Relaxed structures from a DFT study of interstitial Au in Ge4SeS3 (P-1)

They can include metastable forms and reference structures, such as a clean host or a free molecule. Learned potentials proposed many of the starting structures, and made any amorphous part.

A periodic cell (AuGe72S54Se18, charge +2, atomic moments summing to 0.7 μB), relaxed in r2SCAN+rVV10:
145
Lattice="6.8548 8.5378 -10.6638 6.9353 8.5062 10.6651 10.3842 -8.4173 -10.6642" pbc="T T T"
Ge 14.59 1.163 -17.338
Ge 14.262 -0.907 -14.624
Ge 16.483 1.867 -14.604
Ge 13.08 4.766 -14.602
Ge 18.848 4.78 -14.561
Se 14.383 -3.432 -14.379
Se 13.204 2.23 -14.365
Se 18.989 2.255 -14.375
S 16.626 -0.535 -14.302
S 15.443 5.145 -14.252
S 21.206 5.16 -14.287
S 13.765 -0.595 -12.258
S 12.553 5.077 -12.25
S 11.482 -3.415 -12.223
S 10.238 2.286 -12.239
S 16.074 2.263 -12.229
S 18.378 5.004 -12.166
Ge 11.389 -1.008 -11.961
Ge 10.16 4.723 -11.968
Ge 13.72 1.812 -11.904
Ge 15.975 4.668 -11.899
Ge 12.474 7.488 -11.882
Ge 18.405 7.373 -11.613
Ge 11.444 1.297 -9.832
Ge 8.049 4.036 -9.505
Ge 10.524 -7.349 -9.383
Ge 12.865 -4.617 -9.355
Ge 9.3 -1.676 -9.427
Ge 15.174 -1.732 -9.418
Ge 17.506 1.136 -9.362
Ge 13.898 4.003 -9.426
Ge 19.698 3.99 -9.383
Ge 10.434 6.824 -9.386
Ge 16.238 6.807 -9.327
Ge 22.052 6.812 -9.321
S 11.493 3.637 -9.164
S 12.792 -2.21 -9.136
S 15.146 0.711 -9.123
S 9.167 0.761 -9.145
S 17.326 3.553 -9.065
S 8.046 6.439 -9.069
S 10.358 9.236 -9.072
S 10.464 -4.934 -9.037
S 13.855 6.406 -9.036
S 19.661 6.407 -9.017
S 16.15 9.219 -9.042
S 21.947 9.237 -9.036
S 12.361 0.543 -7.508
S 7.589 -4.973 -6.987
S 6.352 0.693 -7.014
Se 8.528 3.65 -7.015
S 5.221 6.328 -6.967
S 10.959 6.416 -7.019
S 16.771 6.366 -6.986
Se 9.835 -2.054 -6.946
Se 14.383 3.557 -6.949
Se 7.458 9.233 -6.899
Se 13.232 9.236 -6.914
Se 19.016 9.263 -6.901
Ge 12.362 -1.786 -6.813
Ge 14.629 1.038 -6.798
Ge 8.693 1.141 -6.808
Ge 11.036 4.006 -6.815
Ge 9.954 -4.588 -6.683
Ge 6.555 -1.712 -6.7
Ge 5.353 3.923 -6.701
Ge 16.901 3.958 -6.707
Ge 7.588 6.706 -6.681
Ge 13.336 6.714 -6.677
Ge 19.133 6.735 -6.653
Ge 9.967 9.602 -6.691
Ge 15.74 9.629 -6.679
Au 11.106 1.55 -5.839
Ge 5.049 1.853 -3.972
Ge 9.649 7.524 -3.977
Ge 14.227 13.235 -3.962
Ge 8.457 -0.994 -3.85
Ge 14.198 -0.969 -3.862
Ge 16.588 1.919 -3.914
Ge 7.264 4.632 -3.932
Ge 18.807 4.69 -3.933
Ge 15.396 7.565 -3.943
Ge 11.856 10.312 -3.949
Ge 17.642 10.333 -3.946
Ge 13.022 4.634 -3.836
Se 5.184 -0.667 -3.71
Se 16.715 -0.599 -3.696
Se 9.783 4.988 -3.729
Se 15.525 5.037 -3.667
S 12.012 7.904 -3.656
Se 14.366 10.709 -3.739
S 16.595 13.599 -3.66
S 7.42 2.225 -3.643
S 18.95 2.289 -3.64
S 17.772 7.94 -3.631
Ge 10.979 1.766 -3.463
Se 10.973 -0.687 -3.411
S 13.236 2.244 -3.312
S 2.266 -0.641 -1.575
S 4.556 2.173 -1.607
S 6.867 5.03 -1.571
S 9.163 7.838 -1.604
S 14.897 7.918 -1.591
S 11.461 10.715 -1.576
S 13.731 13.549 -1.59
S 7.982 -0.581 -1.514
S 13.887 -0.65 -1.451
S 16.174 2.233 -1.517
S 12.59 5.128 -1.512
S 10.221 2.3 -1.398
Ge 2.169 1.773 -1.283
Ge 7.784 1.828 -1.275
Ge 6.78 7.452 -1.289
Ge 12.513 7.548 -1.289
Ge 14.791 10.335 -1.257
Ge 11.353 13.137 -1.271
Ge 4.495 4.584 -1.237
Ge 16.06 4.65 -1.183
Ge 10.207 4.78 -1.224
Ge 9.101 10.26 -1.227
Ge 13.689 15.965 -1.213
Ge 13.858 1.753 -0.989
Ge 5.877 1.109 1.274
Ge 11.662 1.13 1.302
Ge 8.215 3.92 1.344
Ge 13.982 3.96 1.335
Ge 10.481 6.796 1.277
Ge 12.763 9.632 1.275
S 5.831 3.521 1.646
S 11.608 3.544 1.645
S 8.115 6.341 1.615
S 13.881 6.381 1.602
S 10.402 9.202 1.634
S 12.637 12.049 1.572
S 2.968 3.47 3.682
S 8.745 3.499 3.687
Se 5.201 6.361 3.748
S 7.559 9.148 3.675
Se 10.985 6.391 3.756
Se 9.773 12.041 3.768
Ge 5.328 3.837 4.009
Ge 11.111 3.868 4.009
Ge 7.711 6.748 3.977
Ge 9.924 9.523 4.008
Ge 9.604 7.464 6.719

A periodic cell (AuGe32S24Se8, charge +3), relaxed in HSE06 with forces of up to 0.15 eV/Å left:
65
Lattice="2.3529 -11.3034 -0.0003 -11.5463 -0.0593 -0.0006 -3.515 2.8268 -10.6645" pbc="T T T"
Ge -11.197 -4.006 -10.052
Au -9.986 -6.031 -9.707
Ge -1.21 -7.253 -9.435
Ge -8.029 -1.825 -9.415
Ge -2.385 -1.669 -9.391
Ge -11.482 0.854 -9.351
Ge -6.645 -7.528 -9.259
Ge -4.488 -4.601 -9.327
Ge -5.674 1.034 -9.297
S -1.549 -4.774 -9.091
S -10.516 -2.1 -9.096
S -3.51 -7.835 -8.984
S -6.838 -5.128 -9.035
S -4.72 -2.182 -9.038
S -8.065 0.582 -9.037
S -13.891 0.672 -9.045
S -8.985 -8.047 -8.852
S -9.779 -5.205 -7.399
Se -0.632 -7.704 -6.955
S -10.923 0.575 -6.973
S -5.181 0.63 -6.954
S -4.041 -5.001 -6.938
Se -7.611 -2.24 -6.924
Se -1.902 -1.997 -6.875
Ge -7.5 -4.759 -6.788
Se -6.244 -7.918 -6.728
Ge -5.073 -1.792 -6.66
Ge -8.535 0.798 -6.664
Ge -2.815 1.057 -6.673
Ge -3.724 -7.38 -6.592
Ge -1.715 -4.496 -6.594
Ge -10.954 -1.795 -6.571
Ge -9.721 -7.437 -6.525
Ge -7.348 -6.926 -4.433
Ge -3.939 -9.583 -4.126
Ge -1.857 -6.737 -3.985
Ge -11.099 -3.784 -3.857
Ge -5.294 -3.826 -3.942
Ge -8.757 -1.124 -3.921
Ge -3.046 -1.058 -3.928
Ge -9.843 -9.495 -3.843
S -1.621 -9.136 -3.68
Se -5.028 -6.364 -3.731
Se -10.901 -6.316 -3.746
Se -6.249 -0.784 -3.712
Se -12.063 -0.71 -3.689
S -8.706 -3.517 -3.581
S -2.916 -3.462 -3.643
S -7.446 -9.183 -3.417
S -4.352 -9.222 -1.714
S -2.269 -6.292 -1.599
S -5.766 -3.54 -1.561
S -3.386 -0.672 -1.556
S 1.139 -9.065 -1.536
S -8.228 -6.224 -1.487
S -0.033 -3.418 -1.504
S -9.142 -0.66 -1.475
Ge -6.549 -9.695 -1.373
Ge -1.217 -9.561 -1.298
Ge -4.583 -6.798 -1.26
Ge 0.885 -6.654 -1.252
Ge -2.438 -3.858 -1.292
Ge -8.176 -3.757 -1.252
Ge -11.632 -1.067 -1.191
Ge -5.742 -1.132 -1.2

A periodic cell (AuGe32S24Se8, charge +1), relaxed in HSE06:
65
Lattice="2.3529 -11.3034 -0.0003 -11.5463 -0.0593 -0.0006 -3.515 2.8268 -10.6645" pbc="T T T"
Ge -5.821 1.162 -9.797
Ge -6.962 -7.336 -9.506
Ge -11.438 1.042 -9.46
Ge -1.099 -7.406 -9.42
Ge -10.289 -4.666 -9.357
Ge -4.495 -4.664 -9.39
Ge -13.69 -1.889 -9.443
Ge -8.004 -1.812 -9.433
S -4.531 -2.273 -9.174
S -13.76 0.548 -9.168
S -8.155 0.632 -9.229
S -9.303 -7.855 -9.105
S -3.489 -7.8 -9.125
S -12.682 -5.054 -9.068
S -6.925 -4.939 -9.117
S -10.368 -2.242 -9.089
S -4.918 0.454 -7.448
S -10.961 0.602 -7.074
Se -6.491 -7.695 -7.032
S -9.765 -5.036 -7.018
S -4.008 -4.973 -7.028
Se -7.468 -2.122 -6.957
Se -0.619 -7.819 -6.941
Se -1.702 -2.145 -6.933
Ge -8.701 1.125 -6.939
Ge -3.957 -7.391 -6.752
Ge -4.916 -1.882 -6.843
Ge -2.653 0.971 -6.824
Ge -9.652 -7.436 -6.72
Ge -7.384 -4.653 -6.743
Ge -1.622 -4.682 -6.707
Ge -10.727 -1.818 -6.734
Au -6.434 1.297 -5.891
Ge -7.682 -6.784 -3.966
Ge -11.036 -3.912 -3.977
Ge -5.27 -3.89 -3.98
Ge -3.028 -1.132 -3.969
Ge -9.905 -9.56 -3.927
Ge -1.898 -6.789 -3.912
Ge -8.793 -1.124 -3.921
Se -5.152 -6.427 -3.772
S -7.543 -9.18 -3.653
Se -10.932 -6.448 -3.736
S -2.894 -3.522 -3.692
Se -12.077 -0.789 -3.745
S -8.668 -3.526 -3.648
Ge -3.955 -9.611 -3.521
Se -6.28 -0.794 -3.53
S -1.681 -9.169 -3.41
S -8.049 -6.364 -1.602
S -2.312 -6.293 -1.578
S -5.72 -3.638 -1.59
S 0.021 -3.525 -1.623
S -9.258 -0.682 -1.574
S 1.246 -9.166 -1.546
S -3.395 -0.716 -1.546
S -4.686 -9.105 -1.43
Ge -2.369 -3.894 -1.352
Ge -7.127 -9.576 -1.297
Ge -4.699 -6.632 -1.263
Ge -8.125 -3.957 -1.313
Ge -11.597 -1.181 -1.272
Ge -10.409 -6.803 -1.248
Ge -1.097 -9.601 -1.094
Ge -5.747 -1.251 -1.07

A periodic cell (AuGe32S24Se8, net moment 1 μB), relaxed in HSE06 with forces of up to 0.13 eV/Å left:
65
Lattice="2.3529 -11.3034 -0.0003 -11.5463 -0.0593 -0.0006 -3.515 2.8268 -10.6645" pbc="T T T"
Ge -6.76 -7.463 -9.362
Ge -8.006 -1.783 -9.437
Ge -2.262 -1.714 -9.423
Ge -5.676 1.081 -9.379
Ge -1.094 -7.333 -9.345
Ge -4.475 -4.601 -9.306
Ge -11.433 0.963 -9.344
Ge -10.476 -4.534 -9.082
S -4.624 -2.172 -9.067
S -13.835 0.642 -9.066
S -8.066 0.643 -9.089
S -9.125 -7.95 -8.98
S -3.44 -7.8 -9.023
S -6.843 -5.028 -9.027
S -10.421 -2.218 -9.03
S -12.754 -4.954 -8.902
S -10.89 0.613 -6.988
S -5.155 0.669 -7.028
Se -6.31 -7.827 -6.895
Se -0.547 -7.749 -6.902
S -9.754 -5.028 -6.922
S -4.028 -4.983 -6.932
Se -7.517 -2.148 -6.943
Se -1.776 -2.054 -6.908
Ge -7.337 -4.66 -6.685
Ge -5.007 -1.725 -6.706
Ge -8.503 0.94 -6.713
Ge -2.788 1.019 -6.703
Ge -9.59 -7.456 -6.648
Ge -3.822 -7.392 -6.647
Ge -10.815 -1.751 -6.626
Ge -1.704 -4.555 -6.53
Ge -9.992 -9.5 -4.074
Ge -4.12 -9.481 -3.959
Ge -1.874 -6.705 -3.992
Ge -11.059 -3.848 -3.994
Ge -8.806 -1.159 -3.986
Ge -7.68 -6.752 -3.93
Ge -5.309 -3.857 -3.944
Ge -3.1 -1.043 -3.937
S -7.624 -9.189 -3.767
Se -10.905 -6.369 -3.828
Se -12.126 -0.715 -3.755
Se -6.301 -0.721 -3.781
S -1.731 -9.107 -3.736
Se -5.135 -6.389 -3.735
S -8.672 -3.555 -3.737
S -2.939 -3.445 -3.658
S 1.1 -9.019 -1.693
S -4.184 -9.126 -1.595
S -8.118 -6.295 -1.619
S -2.129 -6.232 -1.636
S -5.803 -3.502 -1.6
S 0.033 -3.522 -1.629
S -9.142 -0.885 -1.64
S -3.495 -0.59 -1.593
Ge -7.821 -9.969 -1.523
Ge -8.21 -3.879 -1.374
Ge -1.31 -9.458 -1.349
Ge -10.498 -6.679 -1.338
Ge -4.483 -6.729 -1.287
Ge -2.325 -3.86 -1.334
Ge -11.532 -1.122 -1.296
Ge -5.869 -1.071 -1.288
Au -6.138 -8.69 -0.23

A periodic cell (AuGe32S24Se8, charge -1), relaxed in HSE06:
65
Lattice="2.3529 -11.3034 -0.0003 -11.5463 -0.0593 -0.0006 -3.515 2.8268 -10.6645" pbc="T T T"
Ge -6.756 -7.45 -9.377
Ge -1.07 -7.27 -9.368
Ge -8 -1.752 -9.44
Ge -2.24 -1.716 -9.429
Ge -11.423 0.977 -9.354
Ge -5.661 1.102 -9.392
Ge -4.47 -4.594 -9.317
Ge -10.393 -4.523 -9.09
S -4.606 -2.167 -9.065
S -13.823 0.637 -9.063
S -8.062 0.664 -9.076
S -9.112 -7.932 -8.987
S -3.431 -7.781 -9.017
S -6.846 -5.016 -9.035
S -10.397 -2.19 -9.024
S -12.718 -4.928 -8.878
S -10.889 0.611 -6.997
S -5.142 0.679 -7.032
Se -6.301 -7.801 -6.898
Se -0.52 -7.735 -6.933
S -9.708 -5.032 -6.904
S -4.008 -4.974 -6.942
Se -7.505 -2.124 -6.942
Se -1.764 -2.045 -6.904
Ge -3.813 -7.381 -6.651
Ge -7.309 -4.641 -6.677
Ge -4.999 -1.712 -6.702
Ge -8.511 0.964 -6.701
Ge -2.776 1.032 -6.713
Ge -9.559 -7.461 -6.645
Ge -10.796 -1.755 -6.618
Ge -1.676 -4.548 -6.531
Ge -10.079 -9.483 -4.103
Ge -1.889 -6.711 -3.994
Ge -11.051 -3.861 -3.966
Ge -4.131 -9.481 -3.872
Ge -7.711 -6.746 -3.933
Se -10.916 -6.393 -3.862
Ge -5.295 -3.877 -3.9
Ge -8.815 -1.179 -3.92
Ge -3.101 -1.067 -3.93
S -7.714 -9.192 -3.812
S -8.644 -3.587 -3.757
Se -12.143 -0.705 -3.778
Se -6.298 -0.726 -3.774
S -1.737 -9.116 -3.739
Se -5.155 -6.415 -3.708
S -2.921 -3.463 -3.64
S 1.082 -8.963 -1.72
Ge -7.969 -10.037 -1.612
S -8.141 -6.299 -1.633
S -2.158 -6.277 -1.634
S 0.106 -3.649 -1.634
S -5.813 -3.496 -1.574
S -9.065 -0.992 -1.593
S -3.49 -0.593 -1.589
S -4.199 -9.15 -1.514
Ge -1.327 -9.46 -1.356
Ge -10.529 -6.607 -1.363
Ge -8.245 -3.863 -1.389
Ge -2.231 -3.893 -1.328
Ge -5.875 -1.071 -1.29
Ge -11.504 -0.962 -1.322
Ge -4.505 -6.793 -1.245
Au -6.386 -8.803 -0.289

A periodic cell (AuGe32S24Se8, charge +2, net moment 1 μB), relaxed in HSE06:
65
Lattice="2.3529 -11.3034 -0.0003 -11.5463 -0.0593 -0.0006 -3.515 2.8268 -10.6645" pbc="T T T"
Au -11.674 -5.855 -10.424
Ge -6.882 -7.362 -9.427
Ge -13.644 -2.208 -9.436
Ge -7.897 -1.751 -9.405
Ge -11.54 1.061 -9.358
Ge -0.928 -8.05 -9.331
Ge -4.305 -4.781 -9.25
Ge -5.675 0.875 -9.33
Ge -9.675 -4.63 -9.235
S -3.28 -8.052 -9.07
S -7.157 -4.959 -9.056
S -1.685 -4.595 -9.06
S -4.466 -2.396 -9.094
S -10.205 -2.317 -9.078
S -8.063 0.634 -9.095
S -13.981 0.921 -9.05
S -9.17 -7.882 -8.991
Se -6.291 -7.787 -6.97
S -5.137 0.527 -6.982
S -10.929 0.587 -7.047
Se -0.586 -7.645 -6.896
S -4.036 -5.103 -6.869
S -9.797 -5.038 -6.913
Se -7.427 -2.139 -6.911
Se -1.728 -1.985 -6.907
Ge -8.568 0.987 -6.757
Ge -3.777 -7.513 -6.675
Ge -4.886 -1.868 -6.719
Ge -10.733 -1.791 -6.714
Ge -9.599 -7.447 -6.635
Ge -7.405 -4.658 -6.642
Ge -1.683 -4.562 -6.615
Ge -2.816 1.061 -6.648
Ge -4.134 -9.569 -4.066
Ge -8.765 -1.167 -4.09
Ge -9.944 -9.523 -4.007
Ge -7.683 -6.744 -3.999
Ge -2.011 -6.711 -3.979
Ge -11.108 -3.798 -3.977
Ge -5.311 -3.846 -3.979
Ge -3.096 -1.086 -3.986
Se -11.041 -6.339 -3.809
S -7.55 -9.161 -3.683
S -1.811 -9.122 -3.722
Se -5.197 -6.392 -3.736
S -8.709 -3.529 -3.699
S -2.931 -3.485 -3.706
Se -6.292 -0.77 -3.739
Se -12.126 -0.721 -3.748
S 1.067 -9.055 -1.7
S -8.16 -6.324 -1.676
S -4.636 -9.191 -1.642
S -2.36 -6.314 -1.619
S -5.761 -3.557 -1.614
S -0.022 -3.429 -1.613
S -9.226 -0.706 -1.648
S -3.45 -0.67 -1.63
Ge -6.865 -9.72 -1.542
Ge -1.289 -9.551 -1.373
Ge -10.541 -6.702 -1.396
Ge -2.43 -3.872 -1.352
Ge -4.714 -6.717 -1.288
Ge -8.172 -3.897 -1.341
Ge -11.636 -1.107 -1.312
Ge -5.8 -1.144 -1.245

A periodic cell (AuGe32S24Se8, charge +3), relaxed in DD-RSH-CAM:
65
Lattice="2.3529 -11.3034 -0.0003 -11.5463 -0.0593 -0.0006 -3.515 2.8268 -10.6645" pbc="T T T"
Ge -11.197 -3.991 -10.051
Au -9.986 -6.03 -9.704
Ge -1.219 -7.256 -9.443
Ge -8.028 -1.826 -9.424
Ge -2.388 -1.668 -9.4
Ge -11.477 0.85 -9.353
Ge -6.644 -7.533 -9.27
Ge -4.486 -4.603 -9.332
Ge -5.672 1.031 -9.303
S -1.551 -4.774 -9.094
S -10.514 -2.085 -9.093
S -13.89 0.674 -9.05
S -3.517 -7.838 -8.987
S -6.836 -5.13 -9.035
S -4.723 -2.183 -9.04
S -8.064 0.582 -9.043
S -8.975 -8.059 -8.843
S -9.779 -5.198 -7.372
Se -0.635 -7.703 -6.956
S -10.921 0.575 -6.967
S -5.18 0.629 -6.954
S -4.04 -5.004 -6.937
Se -7.611 -2.235 -6.922
Se -1.904 -1.996 -6.876
Ge -7.499 -4.756 -6.783
Se -6.242 -7.917 -6.731
Ge -5.07 -1.794 -6.655
Ge -8.532 0.796 -6.662
Ge -2.812 1.054 -6.672
Ge -3.72 -7.383 -6.585
Ge -1.712 -4.499 -6.588
Ge -10.951 -1.797 -6.559
Ge -9.718 -7.437 -6.518
Ge -7.353 -6.919 -4.448
Ge -3.941 -9.581 -4.134
Ge -1.862 -6.734 -3.99
Ge -11.102 -3.782 -3.858
Ge -5.297 -3.823 -3.945
Ge -8.76 -1.125 -3.929
Ge -3.048 -1.056 -3.933
Ge -9.846 -9.493 -3.848
S -1.621 -9.133 -3.681
Se -5.029 -6.363 -3.726
Se -10.902 -6.318 -3.749
Se -6.247 -0.786 -3.711
Se -12.06 -0.712 -3.688
S -8.708 -3.52 -3.584
S -2.918 -3.461 -3.643
S -7.448 -9.182 -3.436
S -4.352 -9.224 -1.714
S -2.266 -6.291 -1.595
S -5.766 -3.543 -1.556
S -3.383 -0.672 -1.554
S 1.138 -9.065 -1.534
S -8.229 -6.225 -1.495
S -0.033 -3.419 -1.497
S -9.14 -0.67 -1.476
Ge -6.556 -9.7 -1.387
Ge -1.219 -9.559 -1.293
Ge -4.581 -6.799 -1.252
Ge -2.44 -3.856 -1.286
Ge 0.883 -6.652 -1.245
Ge -8.178 -3.756 -1.249
Ge -11.631 -1.067 -1.18
Ge -5.74 -1.134 -1.191

A periodic cell (AuGe32S24Se8, charge +1), relaxed in DD-RSH-CAM:
65
Lattice="2.3529 -11.3034 -0.0003 -11.5463 -0.0593 -0.0006 -3.515 2.8268 -10.6645" pbc="T T T"
Ge -5.821 1.161 -9.813
Ge -6.965 -7.335 -9.515
Ge -13.688 -1.893 -9.455
Ge -11.436 1.039 -9.473
Ge -1.101 -7.407 -9.427
Ge -10.289 -4.668 -9.361
Ge -4.493 -4.668 -9.398
Ge -8.005 -1.813 -9.441
S -4.53 -2.278 -9.181
S -13.756 0.545 -9.181
S -8.159 0.632 -9.23
S -9.308 -7.857 -9.104
S -3.492 -7.798 -9.128
S -12.684 -5.053 -9.07
S -6.923 -4.937 -9.116
S -10.368 -2.244 -9.092
S -4.899 0.441 -7.467
S -10.971 0.601 -7.08
Se -6.495 -7.693 -7.031
S -9.764 -5.037 -7.016
S -4.009 -4.973 -7.027
Se -7.468 -2.116 -6.956
Se -0.623 -7.818 -6.939
Se -1.705 -2.143 -6.933
Ge -8.709 1.119 -6.932
Ge -4.908 -1.886 -6.844
Ge -2.644 0.969 -6.829
Ge -9.651 -7.438 -6.712
Ge -3.956 -7.384 -6.748
Ge -7.382 -4.651 -6.737
Ge -1.62 -4.682 -6.702
Ge -10.725 -1.818 -6.731
Au -6.42 1.296 -5.897
Ge -7.684 -6.782 -3.972
Ge -11.035 -3.912 -3.98
Ge -5.271 -3.89 -3.983
Ge -3.031 -1.13 -3.978
Ge -9.907 -9.561 -3.928
Ge -1.902 -6.79 -3.916
Ge -8.797 -1.12 -3.927
Se -5.15 -6.433 -3.773
S -7.541 -9.179 -3.654
Se -10.93 -6.452 -3.735
S -2.893 -3.52 -3.693
Se -12.075 -0.793 -3.743
S -8.666 -3.523 -3.649
Ge -3.973 -9.594 -3.511
Se -6.281 -0.787 -3.527
S -1.688 -9.171 -3.409
S -8.047 -6.365 -1.6
S -2.311 -6.294 -1.575
S -5.719 -3.639 -1.586
S 0.022 -3.527 -1.62
S -9.255 -0.68 -1.571
S 1.248 -9.166 -1.54
S -3.392 -0.715 -1.545
S -4.687 -9.102 -1.401
Ge -7.129 -9.573 -1.288
Ge -8.125 -3.957 -1.308
Ge -2.37 -3.894 -1.347
Ge -11.594 -1.182 -1.261
Ge -10.407 -6.801 -1.239
Ge -4.7 -6.628 -1.249
Ge -1.097 -9.599 -1.087
Ge -5.745 -1.25 -1.059

A periodic cell (AuGe32S24Se8, net moment 1 μB), relaxed in DD-RSH-CAM with forces of up to 0.14 eV/Å left:
65
Lattice="2.3529 -11.3034 -0.0003 -11.5463 -0.0593 -0.0006 -3.515 2.8268 -10.6645" pbc="T T T"
Ge -6.759 -7.466 -9.369
Ge -8.006 -1.783 -9.447
Ge -2.263 -1.715 -9.432
Ge -5.674 1.078 -9.385
Ge -1.098 -7.336 -9.35
Ge -4.475 -4.603 -9.31
Ge -11.431 0.958 -9.348
Ge -10.486 -4.518 -9.061
S -4.628 -2.172 -9.071
S -13.837 0.643 -9.072
S -8.067 0.645 -9.096
S -9.125 -7.956 -8.976
S -3.445 -7.801 -9.027
S -6.846 -5.028 -9.032
S -10.425 -2.202 -9.032
S -12.764 -4.955 -8.903
S -10.889 0.614 -6.985
S -5.155 0.668 -7.028
Se -6.311 -7.825 -6.895
Se -0.548 -7.747 -6.9
S -9.752 -5.028 -6.904
S -4.031 -4.984 -6.929
Se -7.519 -2.146 -6.943
Se -1.778 -2.053 -6.909
Ge -7.334 -4.661 -6.681
Ge -5.005 -1.727 -6.703
Ge -8.5 0.938 -6.713
Ge -2.787 1.017 -6.702
Ge -9.587 -7.459 -6.639
Ge -3.82 -7.394 -6.643
Ge -10.813 -1.751 -6.619
Ge -1.705 -4.556 -6.523
Ge -9.994 -9.5 -4.081
Ge -4.112 -9.48 -3.97
Ge -1.876 -6.703 -3.999
Ge -11.061 -3.846 -3.997
Ge -8.806 -1.156 -3.991
Ge -7.682 -6.75 -3.934
Ge -5.31 -3.855 -3.946
Ge -3.104 -1.04 -3.941
S -7.623 -9.189 -3.775
Se -10.903 -6.372 -3.826
Se -12.124 -0.718 -3.758
Se -6.297 -0.723 -3.781
S -1.722 -9.104 -3.743
Se -5.132 -6.392 -3.739
S -8.672 -3.554 -3.738
S -2.94 -3.443 -3.659
S 1.104 -9.024 -1.689
S -4.173 -9.133 -1.601
S -8.115 -6.295 -1.614
S -2.122 -6.229 -1.634
S -5.802 -3.505 -1.595
S 0.035 -3.524 -1.623
S -9.144 -0.884 -1.637
S -3.494 -0.591 -1.59
Ge -7.835 -9.973 -1.53
Ge -8.213 -3.876 -1.37
Ge -1.311 -9.457 -1.347
Ge -10.497 -6.68 -1.329
Ge -4.469 -6.733 -1.289
Ge -2.327 -3.855 -1.328
Ge -11.539 -1.126 -1.29
Ge -5.87 -1.072 -1.279
Au -6.142 -8.686 -0.226

A periodic cell (AuGe32S24Se8, charge -1), relaxed in DD-RSH-CAM with forces of up to 0.14 eV/Å left:
65
Lattice="2.3529 -11.3034 -0.0003 -11.5463 -0.0593 -0.0006 -3.515 2.8268 -10.6645" pbc="T T T"
Ge -8.008 -1.75 -9.455
Ge -6.752 -7.449 -9.381
Ge -1.07 -7.269 -9.375
Ge -2.24 -1.714 -9.44
Ge -11.412 0.959 -9.355
Ge -5.656 1.096 -9.398
Ge -4.467 -4.597 -9.322
Ge -10.386 -4.514 -9.075
S -4.607 -2.167 -9.073
S -13.819 0.642 -9.071
S -8.059 0.67 -9.085
S -9.107 -7.948 -8.986
S -3.431 -7.786 -9.021
S -6.848 -5.013 -9.04
S -10.406 -2.176 -9.028
S -12.715 -4.925 -8.883
S -10.88 0.624 -6.988
S -5.136 0.68 -7.031
Se -6.304 -7.801 -6.895
Se -0.519 -7.737 -6.932
S -9.707 -5.024 -6.874
S -4.011 -4.98 -6.938
Se -7.508 -2.127 -6.949
Se -1.758 -2.049 -6.911
Ge -7.308 -4.646 -6.67
Ge -4.995 -1.713 -6.704
Ge -8.498 0.959 -6.699
Ge -2.768 1.027 -6.711
Ge -9.554 -7.453 -6.643
Ge -3.808 -7.387 -6.65
Ge -10.789 -1.745 -6.62
Ge -1.678 -4.553 -6.528
Ge -10.083 -9.478 -4.105
Ge -1.895 -6.707 -3.988
Ge -11.056 -3.855 -3.976
Ge -4.126 -9.481 -3.897
Ge -7.715 -6.75 -3.924
Se -10.918 -6.388 -3.85
Ge -5.302 -3.871 -3.91
Ge -8.811 -1.175 -3.924
Ge -3.103 -1.066 -3.93
S -7.712 -9.195 -3.826
S -8.648 -3.588 -3.759
Se -12.14 -0.705 -3.779
Se -6.293 -0.725 -3.777
S -1.731 -9.111 -3.749
Se -5.154 -6.409 -3.707
S -2.928 -3.464 -3.64
S 1.079 -8.972 -1.709
Ge -7.988 -10.042 -1.618
S -8.14 -6.296 -1.619
S -2.162 -6.265 -1.624
S 0.101 -3.638 -1.63
S -5.811 -3.501 -1.573
S -9.072 -0.984 -1.592
S -3.492 -0.59 -1.586
S -4.19 -9.164 -1.535
Ge -1.339 -9.456 -1.352
Ge -8.247 -3.855 -1.383
Ge -10.527 -6.61 -1.343
Ge -2.242 -3.881 -1.32
Ge -5.879 -1.074 -1.28
Ge -11.517 -0.996 -1.313
Ge -4.505 -6.807 -1.244
Au -6.383 -8.809 -0.282

A periodic cell (AuGe32S24Se8, charge +2, net moment 1 μB), relaxed in DD-RSH-CAM with forces of up to 0.11 eV/Å left:
65
Lattice="2.3529 -11.3034 -0.0003 -11.5463 -0.0593 -0.0006 -3.515 2.8268 -10.6645" pbc="T T T"
Au -11.675 -5.853 -10.425
Ge -6.885 -7.36 -9.438
Ge -13.65 -2.211 -9.442
Ge -7.907 -1.748 -9.416
Ge -11.539 1.056 -9.36
Ge -0.926 -8.073 -9.349
Ge -5.678 0.876 -9.335
Ge -4.292 -4.787 -9.245
Ge -9.662 -4.633 -9.233
S -3.28 -8.053 -9.067
S -7.156 -4.959 -9.054
S -4.474 -2.398 -9.096
S -10.212 -2.319 -9.076
S -8.068 0.638 -9.1
S -9.173 -7.885 -8.989
S -1.696 -4.587 -9.049
S -13.979 0.906 -9.039
Se -6.291 -7.784 -6.971
S -5.139 0.527 -6.979
S -10.925 0.586 -7.044
Se -0.589 -7.638 -6.903
S -4.042 -5.101 -6.854
S -9.791 -5.039 -6.902
Se -7.431 -2.134 -6.909
Se -1.739 -1.97 -6.902
Ge -8.566 0.987 -6.751
Ge -3.773 -7.513 -6.662
Ge -4.882 -1.869 -6.717
Ge -10.734 -1.793 -6.708
Ge -9.6 -7.448 -6.625
Ge -7.403 -4.658 -6.627
Ge -1.69 -4.553 -6.598
Ge -2.818 1.064 -6.632
Ge -4.132 -9.571 -4.082
Ge -8.758 -1.171 -4.114
Ge -9.947 -9.522 -4.022
Ge -7.683 -6.74 -4.015
Ge -2.016 -6.709 -3.988
Ge -11.111 -3.794 -3.987
Ge -5.312 -3.843 -3.981
Ge -3.1 -1.086 -3.992
Se -11.043 -6.339 -3.812
S -7.55 -9.16 -3.698
S -1.81 -9.12 -3.729
Se -5.195 -6.394 -3.733
S -8.708 -3.532 -3.709
S -2.93 -3.485 -3.705
Se -6.286 -0.774 -3.736
Se -12.126 -0.721 -3.744
S 1.066 -9.052 -1.706
S -8.161 -6.318 -1.685
S -9.222 -0.71 -1.656
S -4.632 -9.192 -1.647
S -2.358 -6.316 -1.619
S -5.759 -3.56 -1.606
S -0.018 -3.433 -1.609
S -3.447 -0.666 -1.628
Ge -6.867 -9.718 -1.549
Ge -1.289 -9.544 -1.371
Ge -10.539 -6.698 -1.393
Ge -4.712 -6.724 -1.278
Ge -8.178 -3.893 -1.34
Ge -2.429 -3.873 -1.343
Ge -11.623 -1.111 -1.305
Ge -5.797 -1.144 -1.228
